Calculated properties

According to the study of doping limits (r²SCAN, against HSE06's band edges), Zn2ScSbO6 in R3 has a p-type doping limit above the valence-band top of 2.04 eV and a n-type doping limit below the conduction-band bottom of 1.12 eV. At the the study of doping limits (r²SCAN, against HSE06's band edges) level, KBaBiWO₆ in #216 shows a p-type doping limit above the valence-band top of 1.09 eV. At the the study of doping limits (r²SCAN+rVV10, against HSE06's band edges) level, Hg2CdSeS2 in I-4m2 shows a p-type doping limit above the valence-band top of 0.04 eV, a n-type doping limit below the conduction-band bottom of -0.74 eV and a lower doping limit of -0.74 eV. At the the study of doping limits (r²SCAN, against HSE06's band edges) level, MgZnSnO₄ in #91 shows a p-type doping limit above the valence-band top of 1.61 eV, a n-type doping limit below the conduction-band bottom of -0.27 eV and a lower doping limit of -0.27 eV. According to the study of doping limits (r²SCAN, against HSE06's band edges), PbTi₂O₆ in #60 has a p-type doping limit above the valence-band top of 1.23 eV and a n-type doping limit below the conduction-band bottom of 0.61 eV. At the the study of doping limits (r²SCAN, against HSE06's band edges) level, titanite-type CaAlTaO₅ shows a p-type doping limit above the valence-band top of 1.76 eV. At the the study of doping limits (r²SCAN, against HSE06's band edges) level, AgZn₂InS₄ in #82 shows a p-type doping limit above the valence-band top of 0.65 eV, a n-type doping limit below the conduction-band bottom of 0.21 eV and a higher doping limit of 0.65 eV. At the the study of doping limits (r²SCAN, against HSE06's band edges) level, MgGa2SnN4 in Pmn21 shows a p-type doping limit above the valence-band top of 1.36 eV, a n-type doping limit below the conduction-band bottom of 0.39 eV and a higher doping limit of 1.36 eV. According to the study of doping limits (r²SCAN, against HSE06's band edges), ordered Cd₀.₂Zn₀.₈S in #82 has a p-type doping limit above the valence-band top of -0.24 eV and a n-type doping limit below the conduction-band bottom of 0.00 eV. According to the study of doping limits (r²SCAN, against HSE06's band edges), Cu₂GeSeS₂ in #9 has a p-type doping limit above the valence-band top of -0.43 eV and a n-type doping limit below the conduction-band bottom of 0.189 eV. According to the study of doping limits (r²SCAN+rVV10, against HSE06's band edges), Ga₄SnSb₂Te in #82 has a p-type doping limit above the valence-band top of 0.09 eV and a n-type doping limit below the conduction-band bottom of 0.50 eV. At the the study of doping limits (r²SCAN, against HSE06's band edges) level, SmGeO in #166 shows a p-type doping limit above the valence-band top of -1.69 eV and a n-type doping limit below the conduction-band bottom of 0.13 eV. According to the study of doping limits (r²SCAN, against HSE06's band edges), ordered Cd₀.₈Zn₀.₂S in #160 has a p-type doping limit above the valence-band top of 0.00 eV and a n-type doping limit below the conduction-band bottom of -0.54 eV. According to the study of doping limits (r²SCAN+rVV10, against HSE06's band edges), AgGaTe₂ in #115 has a p-type doping limit above the valence-band top of -0.31 eV, a n-type doping limit below the conduction-band bottom of 0.12 eV and a higher doping limit of 0.12 eV. At the the study of doping limits (r²SCAN, against HSE06's band edges) level, Sc2GeO5 in C2/c shows a p-type doping limit above the valence-band top of 1.86 eV and a n-type doping limit below the conduction-band bottom of 1.85 eV. At the the study of doping limits (r²SCAN+rVV10, against HSE06's band edges) level, SrGeSe₂ in #14 shows a p-type doping limit above the valence-band top of -0.01 eV and a n-type doping limit below the conduction-band bottom of 0.60 eV. At the the study of doping limits (r²SCAN+rVV10, against HSE06's band edges) level, hexagonal GaN shows a p-type doping limit above the valence-band top of 0.03 eV and a n-type doping limit below the conduction-band bottom of -1.21 eV. At the the study of doping limits (r²SCAN+rVV10, against HSE06's band edges) level, Y2MgTe4 in R-3m shows a p-type doping limit above the valence-band top of 0.66 eV, a n-type doping limit below the conduction-band bottom of 0.43 eV and a higher doping limit of 0.66 eV. At the the study of doping limits (r²SCAN+rVV10, against HSE06's band edges) level, CuMgInTe₃ in #20 shows a p-type doping limit above the valence-band top of 0.33 eV, a n-type doping limit below the conduction-band bottom of 0.48 eV and a lower doping limit of 0.33 eV. At the the study of doping limits (r²SCAN, against HSE06's band edges) level, Ba₂HfTiO₆ in #225 shows a p-type doping limit above the valence-band top of 0.85 eV and a n-type doping limit below the conduction-band bottom of -0.56 eV. According to the study of doping limits (r²SCAN, against HSE06's band edges), Sc6TeO12 in R-3 has a p-type doping limit above the valence-band top of 1.55 eV and a n-type doping limit below the conduction-band bottom of 1.67 eV. According to the study of doping limits (r²SCAN+rVV10, against HSE06's band edges), CuHg₂AlTe₄ in #82 has a p-type doping limit above the valence-band top of 0.04 eV, a n-type doping limit below the conduction-band bottom of 0.35 eV and a higher doping limit of 0.35 eV.